Computed values

α-quartz SiO2 (space group P3221), Pd on Si's site, net spin 0 μB at charge -2 and 1 μB at charge -3 | DFT (r2SCAN) (remark: a lower electronic state was found; an unsure charge correction; one vibration describes it poorly; one charge would lose its carrier to a band; a lower state was found; from an extrapolated curve; such values missed their lab check) | Huang Rhys factor (charge -3, from the geometry of charge -2): 59